compound	case	theory	new La-O bond length in the product [Å]
hydroxylated h-La₂O₃(0001) with 10.0 OH/nm²	reaction OH* + MeOH → OMe* + H2O (surface group's replacement), slab model with a 1.20 nm² lateral cell	r2SCAN+rVV10	2.52